DFT results

| crystal | symmetry | case | method | remark | result |
|---|---|---|---|---|---|
| acetylacetone (enol) adsorbed on fluorinated α-Al2O3(0001), with 15.3 bridging F per nm² | - | 0.73 intact molecules per nm² | RPA+rSE@PBEsol//r2SCAN+rVV10 | not checked against measurements | Ead (negative values indicate attraction to the surface) -0.39 eV |
| Ru at the Σ5 (310)[001] symmetric tilt grain boundary in fcc Rh | - | 1.09 solute atoms per nm² | RPBE | the same calculation in r2SCAN missed its lab check | ΔE_seg of the lowest-energy segregation site vs. the most stable bulk Rh site (negative = favourable) -0.08 eV |
| cubic AlAs | F4̄3m | (111)[112̄] shear loading, all other σij = 0 | r2SCAN meta-GGA | - | normal strain εn across the shear plane at γ = 42% -2.5 %; normal strain εn across the shear plane at γ = 45.5% -3.0 %; normal strain εn across the shear plane at γ = 49% -3.5 % |
| CH3CH(CH3)CH3 adsorbed on Al/Sc-terminated Al3Sc(111) | - | - | r2SCAN+rVV10//rev-vdW-DF2 | the same calculation in rev-vdW-DF2 missed its lab check | adsorption energy, with more negative values meaning stronger binding -0.43 eV; formation energy ΔEf with respect to gaseous CH₄ and H₂ 1.72 eV |
| baddeleyite-type HfO₂ | - | substitutional carbon impurity at the oxygen site (C(O)), O site with CN = 3, q = -2, defect conc. 1E20/cm3, excl. free-carrier scattering, direction-averaged | PBEsol (partly with r2SCAN force constants) + T-matrix and Boltzmann transport | the same calculation in r2SCAN missed its lab check on dopants that give free carriers; the defect's scattering is probably a little low; the host's anharmonic force constants fit less well than usual | lattice thermal conductivity κL at 200 K 16.3 W m-1 K-1; lattice thermal conductivity κL at 400 K 8.32 W m-1 K-1; lattice thermal conductivity κL at 600 K 5.79 W m-1 K-1 |
| dimerized Si(100)-(2×1) with one terminal Si-F bond per dimer atom | - | etch step (*Si)2(*SiF)SiF + HF(g) → (*Si)2SiF2 + *SiHF (HF breaking the Si-Si dimer bond; biaxially strained by -2%), simulation box with 1.14 nm² in-plane area | r2SCAN+rVV10 | this method missed its lab check on barriers | activation barrier relative to the adsorbed reactants 1.56 eV; saddle-point energy relative to the separated-reactant asymptote 1.13 eV; reverse activation energy 2.73 eV; effective activation energy Ea,eff (greatest rise from any state to any later state) 1.56 eV |
| amorphous In-Ga-Zn oxide (In:Ga:Zn = 1:3:2) | - | O atom (bonded to 1 In, 1 Ga and 2 Zn; 3.03 Å from the defect) at an O vacancy holding one H (charge -1; as H on metal; the missing O was bonded to 2 In and 1 Ga; nearest metals In at 1.4 Å, In at 1.8 Å, Ga at 2.3 Å, Zn at 3.4 Å and Zn at 3.4 Å) | r2SCAN meta-GGA | not checked against measurements; a learned potential made the glass; metals trap two of the electrons, and in HSE06 such forms are almost never as stable as charge +1; without the cell's charged background, about 0.2 eV higher per unit of positive charge; with the core hole its sign may differ | initial-state oxygen 1s core-electron binding energy minus its mean value in the film without defects 0.18 eV; initial-state ΔBE(O 1s) vs. the same atom without the defect -0.07 eV |
| HfF₄(100) with an extra HfF₄ formula unit | - | reaction HfCl2* + F* + HCl(g) → HfCl3* + HF(g) at the added Hf atom (originally bonded to 6 F), periodic surface cell, 1.52 nm² in area | HSE06-D3(BJ)//r2SCAN+rVV10 | not checked against measurements | ΔE of ligand uptake 0.02 eV |
| InGaZnO₄ with an amorphous structure | - | O atom (of a hydroxyl; neighbours Ga at 1.88 Å (which has 4 O), Ga at 2.06 Å (6 O), In at 2.57 Å (6 O); H at 1.015 Å; 1.01 Å from the defect) at interstitial H (charge -1; as a hydroxyl; nearest metals Ga at 2.4 Å, Ga at 2.5 Å, Ga at 2.7 Å, In at 2.8 Å and Ga at 2.9 Å) | r2SCAN meta-GGA | such values missed their lab check; a learned potential made the glass; it may ionize in a larger cell; metals trap two of the electrons, and in HSE06 such forms are almost never as stable as charge +1 | ¹⁷O quadrupole coupling C_Q (eQV_zz/h) 4.60 MHz; quadrupolar asymmetry 0.62 |
| BFCl⁺ formation from gas-phase BFCl₂ (e⁻ + BFCl₂ → BFCl⁺ + Cl + 2e⁻) | - | - | ωB97M-V//ωB97X-D3(BJ) | not checked against measurements | thermodynamic threshold energy at 0 K 12.98 eV |
| solid Sn2(OiPr)2Cl2 | - | 2 formula units per primitive cell of the P21/c molecular crystal | PBE0-D4//rev-vdW-DF2 | the same calculation in rev-vdW-DF2 missed its lab check on differences between like compounds; melting and decomposition are ignored; this method overstates metal-organics' vapor pressures, on average over tenfold; the molecule's bonding changes as it leaves the crystal | log10 of the vapor pressure in Pa at 25 °C -4.5; log10 of the vapor pressure in Pa at 125 °C 1.2; log10 of the vapor pressure in Pa at 175 °C 3.0; log10 of the vapor pressure in Pa at 225 °C 4.5; temperature for a sublimation pressure of 1 Torr 422 K |
| surface V_Si on Hf₂Si(211) (CuAl₂ prototype, Hf/Si termination) | - | bulk-terminated, minimum-surface-energy termination | DFT (PBEsol) | not checked against measurements; this ideal face wouldn't be stable in equilibrium | ΔEf^eff vs. stoichiometric bulk at 300 °C 0.82 eV |
| gaseous Ga(Me-amd) | - | name: (N,N'-dimethylacetamidinato)gallium | ωB97M-V//ωB97X-D3(BJ) | not checked against measurements | vertical IE 7.66 eV; adiabatic ionization potential 7.32 eV |
| F-doped amorphous In-Ga-O (one F_O, In:Ga = 3:1) | - | site-averaged (n = 4), host O bonded to 3 In and 1 Ga before substitution | HSE06 hybrid DFT | a learned potential made the glass; not checked against measurements | reaction energy ΔE for V_O (charge +2) + ½F₂ → filled site (charge +1) with EF at the conduction band minimum (negative if favourable) -3.93 eV |
| dissociation of adsorbed CH₃CH₂CHC into adsorbed CH₃CHCHC and H on Ru(101̄5) | - | - | optB88-vdW//rev-vdW-DF2 | the same calculation in rev-vdW-DF2 missed its lab check | activation barrier relative to the adsorbed reactant 0.16 eV |
| Si on the Co site at the coincidence interface between B20 CoSi(001) and O-terminated α-quartz SiO₂(0001) | - | interface supercell with 8:7 surface cells, twist 0°, SiO₂ strain components 2.9% and 1.8%, 1 antisite atom per 1.54 nm² | r2SCAN meta-GGA | not checked against measurements; an idealized interface, with no sites tried inside the SiO2; the partner has distorted; the host has moments that may be an artifact; the interface was relaxed in a higher electronic state | E_seg at the most stable segregation site, relative to a substitutional site in bulk CoSi (negative if bound) -3.49 eV |